First-principles data

formula; space group; system; method; remark; result
amorphous In-Ga-Zn oxide (In:Ga:Zn = 3:1:1); -; "In atom (neighbours O at 2.12, 2.13, 2.19, 2.22 and 2.26 Å; nearest metal Ga at 2.98 Å; 2.14 Å from the defect) at an O vacancy (charge +1; the missing O was bonded to 3 In; nearest metals In at 2.1 Å, In at 2.1 Å, In at 2.1 Å, Ga at 3.5 Å and In at 3.8 Å)"; DFT (r2SCAN); "a learned potential made the glass; this form is never the stable one in HSE06"; "s-orbital spin population in the atom's PAW sphere 0.025 electrons; n_p↑ − n_p↓ within the atomic PAW sphere 0.023 electrons; n_d↑ − n_d↓ in the atom's PAW sphere 0.006 electrons"
bare TiN(100); -; "bis(ethylcyclopentadienyl)ruthenium adsorbed on a full inhibitor layer of pyridine (bound by pyridine → C5H4N* + ½ H2; 4.5 per nm²), less one molecule per cell,, 1.78 nm² cell"; transition-state theory on r2SCAN+rVV10; "not checked against measurements; its electronic state is in doubt; with estimated vibrations"; "k_B T² d ln k_des/dT for molecular desorption at 250 °C 0.55 eV; log10 of the prefactor of molecular desorption in s⁻¹ at 250 °C 18.2; 150 °C rate constant for desorption as the intact molecule, as log10(k/s⁻¹) 11.7; 250 °C rate constant for desorption as the intact molecule, as log10(k/s⁻¹) 13.0"
SiCl2CH3 adsorbed on Si-terminated Mo3Si(110); -; -; RPBE//rev-vdW-DF2; the same calculation in rev-vdW-DF2 missed its lab check; formation energy relative to CH4(g), SiH4(g), HCl(g) and H2(g) -1.48 eV
amorphous phase of In-Ga-Zn-O with 2:1:3 cation stoichiometry; -; "Ga atom (bonded to 4 O; to 5 O without the defect; 3.24 Å from the defect) at an O vacancy (charge +2; the missing O was bonded to 1 In, 1 Ga and 2 Zn; nearest metals Zn at 1.8 Å, In at 2.1 Å, Zn at 2.5 Å, Ga at 2.7 Å and Zn at 3.1 Å)"; HSE06 on r2SCAN geometries; "such values missed their lab check; a learned potential made the glass; includes a lasting rearrangement of the glass"; ⁷¹Ga quadrupole coupling C_Q (eQV_zz/h) 20.4 MHz
bare W(110); -; "Mo(CO)6 adsorbed on a full inhibitor layer of iodoethane (bound by EtI → C2H4* + I* + ½ H2; 2.7 per nm²), less one molecule per cell,, 1.48 nm² cell, gas at 10 Pa"; transition-state theory on optB88-vdW//r2SCAN+rVV10; "not checked against measurements; the reference layer relaxed to a lower form; with estimated vibrations"; log10(equilibrium coverage) of the molecularly adsorbed species at 250 °C, as a fraction of sites and with reactions neglected -8.7
titanium (Ti); P63/mmc, No. 194; (0001) cleavage, interlayer spacing 2.32 Å at the cleavage plane; DFT (r2SCAN); "in r2SCAN the structure is unstable, or nearly so, even before it's strained; r2SCAN probably overstates the clean faces' magnetism"; "rigid decohesion energy at an opening of 1.05 Å 1.832 J/m2; rigid decohesion energy at an opening of 1.4 Å 2.587 J/m2; rigid decohesion energy at an opening of 1.9 Å 3.282 J/m2; rigid decohesion energy at an opening of 2.6 Å 3.807 J/m2; rigid decohesion energy at an opening of 3.6 Å 4.060 J/m2; unrelaxed cleavage energy at full separation 4.100 J/m2"
cubic indium oxide; -; F interstitial, charge 0, spin 1/2, about C1 symmetry, nucleus: O with 4 In at 2.14 to 2.23 Å, 2.67 Å from the atom with the most spin; PBEsol on HSE06 geometries; -; "isotropic part of the ¹⁷O hyperfine tensor -7.53 MHz; anisotropic ¹⁷O hyperfine coupling constant b (A∥ = a + 2b) -18.8 MHz; eQV_zz/h at the ¹⁷O nucleus 0.07 MHz; ∫(ρ↑ − ρ↓) dV over the atom's Voronoi cell 0.117 electrons"
gas-phase dissociative ionization e⁻ + Co(MeCp)(CO) → Co(MeCp)⁺ + CO + 2 e⁻; -; -; B2GP-PLYP-D3(BJ)//ωB97X-D3(BJ); "not checked against measurements; spin-contaminated"; thermodynamic threshold (T = 0 K) 9.02 eV
reaction MoHCp2* → MoH(Cp)* + (Cp)* on Mo(110); -; -; r2SCAN+rVV10//rev-vdW-DF2; "the same calculation in rev-vdW-DF2 missed its lab check; the saddle has no imaginary mode on a rigid slab"; forward activation barrier from the adsorbed reactant 0.28 eV
clean β-Si3N4(0001) slab; -; "C atom (in C3H8N; bonded to 2 H, N and C) of the adsorbed product of the step Hf(NEtMe)4 → Hf(NEtMe)3* + NEtMe*, adsorbed at a surface density of 0.67 × 10¹⁴ per cm²"; PBEsol ΔSCF on r2SCAN+rVV10 geometries; "its lab check passed, but had no case like this; the surface is metastable, as it has a lower form; the product may have lower forms"; C 1s binding energy (referenced to the vacuum level of the adsorbate-free surface, calibrated to one measured line) 290.85 eV
gas-phase reaction e + AlCl2Br → AlCl2 + Br⁺ + 2e; -; -; B2GP-PLYP-D3(BJ)//ωB97X-D3(BJ); not checked against measurements; thermodynamic threshold (T = 0 K) 15.87 eV
indium gallium oxide (amorphous, 1 In per 5 Ga); -; "O atom (bonded to 3 Ga; 3.15 Å from the defect) at an O vacancy (charge 0; the missing O was bonded to 3 Ga; nearest metals Ga at 1.5 Å, Ga at 1.8 Å, Ga at 2.1 Å, Ga at 3.2 Å and Ga at 3.5 Å)"; HSE06 on r2SCAN geometries; "such values missed their lab check; a learned potential made the glass"; nuclear quadrupole coupling constant C_Q of ¹⁷O 3.65 MHz
non-crystalline Al2O3 with 7.2 surface OH groups per square nanometer; -; "reaction [C6H6N]* + Mo(cht)(CO)3 → [C6H6N]Mo(cht)(CO)2* + CO (Mo(cht)(CO)3 = tricarbonyl(cycloheptatriene)molybdenum) at a full inhibitor layer of aniline (bound by aniline + OH* → C6H6N* + H2O; 4.5 per nm²), less one molecule per cell,, lateral cell area: 1.11 nm²"; rev-vdW-DF2//r2SCAN+rVV10; "not checked against measurements; one patch of a glass that a learned potential made; the slab has a lower form"; overall energy change of reaction from isolated reactants to isolated products 1.30 eV
In3AlAs4; P-43m, No. 215; Ta at the Al position, chemically ordered alloy; DD-RSH-CAM; -; "ZPL of the conduction-band-to-defect transition (initial charge state +2) 0.68 eV; relaxation energy for electron capture in charge state +2 0.10 eV; mean phonon energy of the q → q − 1 electron-capture transition with q = +2 25 meV; Huang–Rhys factor (lower bound) for electron capture in the +2 charge state 4.1; classical activation energy for non-radiative electron capture by a centre of charge +2 0.83 eV; PL peak position for radiative electron capture by the +2 charge state 0.58 eV"
Cu; Fm-3m; F on Cu's site; RPBE; not checked against measurements; formation energy relative to the most stable F site 0.00 eV
wurtzite AlN co-doped with Mg (8.33% of cation sites) and Ti (8.33% of cation sites); -; (0001) film, 0% biaxial strain, Al40Mg4Ti4N48 SQS cell, homogeneous polarization switching via the h-BN-like structure; r2SCAN+rVV10; -; "mean anion travel with respect to the cation sublattice 1.145 Å; effective charge per anion over the polarization reversal path -3.00 e"
*NH3 + *I → *NH2 + *HI on Ru(0001); -; -; RPBE//rev-vdW-DF2; not checked against measurements; energy of reaction with all species adsorbed separately 2.23 eV
Hf0.5Zr0.5O2 in the polar orthorhombic Pca2_1 phase; -; (111) thin film under +3% biaxial strain, one quasirandom Hf16Zr16O64 supercell; r2SCAN+rVV10; -; "effective coordination number of Hf 6.6; mean bond length around Hf 2.143 Å; effective coordination number of Zr 6.5; mean bond length around Zr 2.153 Å; effective coordination number of O 3.3; mean bond length around O 2.149 Å"
alpha-Ga2O3; R-3c; interstitial Fe, charge +2, 4 unpaired electrons, no free-carrier scattering, 1e20 defects/cm³; PBEsol (partly with r2SCAN force constants) + T-matrix and Boltzmann transport; "the same calculation in r2SCAN missed its lab check on dopants that give free carriers; the defect's scattering is probably a little low; leaves out scattering by the defect's spin or reorientation"; "κ_lat perpendicular to c at 300 K 11.3 W/mK; lattice contribution to the thermal conductivity in the c direction at 300 K 12.0 W/mK"
oxygen vacancy near the a-Al2O3/a-InGaZn4O7 interface; -; 1.9 Å into the amorphous Al2O3 from interface 1, total charge 0, reaction: the O vacancy + H2 → 2 H on its cations; DFT (r2SCAN); "one path at one site in one model; only H's modes are counted; not checked against measurements"; "ZPE correction to the forward barrier (H) -0.177 eV; ΔZPE of the forward barrier for D -0.126 eV; ΔE_ZPE,rev (H) -0.173 eV; ZPE(transition state) − ZPE(final state) for deuterium -0.123 eV; ΔE_ZPE (reaction, H) -0.004 eV; ZPE correction to the reaction energy (D) -0.003 eV"
alpha-quartz silica; -; O interstitial next to an O interstitial, charge -1, spin 1/2, about C1 symmetry, nucleus: Si with 5 O at 1.63 to 2.03 Å, 2.03 Å from the atom with the most spin; hybrid DFT (HSE06); the isotropic part lacks core polarization; "eigenvalue of A(²⁹Si) closest to zero 2.92 MHz; intermediate-magnitude principal value of the ²⁹Si hyperfine tensor 5.47 MHz; ²⁹Si principal hyperfine coupling constant of largest magnitude 5.63 MHz"
bare (0001)-oriented cobalt surface; -; "C atom (in CH3Ga; bonded to 3 H and Ga) of reacted GaMe3 (split into CH3Ga (on Co) and 2 × CH3 (on Co)), adsorbed at a surface density of 1.19 × 10¹⁴ per cm²"; RPBE ΔSCF on r2SCAN+rVV10 geometries; "not checked against measurements; other products may be lower; the hole is probably overscreened in this small cell"; C 1s core-electron binding energy shift (ΔCEBE) from C attached to 3 H and one Ga in gaseous Me3Ga, with the substrate's pre-adsorption work function φ added -0.77 eV
freestanding (111)-oriented monoclinic HfO2 (P21/c) thin film with a thickness of 10 cation layers; -; uncovered surfaces; r2SCAN+rVV10; not checked against measurements; "avg. cation Bader charge, cation layer no. 1 from surface, avg. of both faces 2.62 e; avg. cation Bader charge, cation layer no. 2 from surface, avg. of both faces 2.65 e; avg. cation Bader charge, cation layer no. 3 from surface, avg. of both faces 2.65 e; avg. cation Bader charge, cation layer no. 4 from surface, avg. of both faces 2.65 e; avg. cation Bader charge, cation layer no. 5 from surface, avg. of both faces 2.65 e"
the first transition state in the aqueous oxidation of the Si-Si bond of Si(OH)2F-SiH3 (a cluster model of silicon) by H2O2; -; "3 further explicit waters, etchant at 1 mol/L, multistep oxidation; at this point: Si-O forms and H transfer"; B3LYP-D4/C-PCM; -; "length of the Si–Si bond to the leaving group 2.345 Å; magnitude of the imaginary frequency ν‡ 325 cm^-1; Si···O distance for the bond being formed 1.971 Å; attack angle relative to the bond to the leaving group 89 °"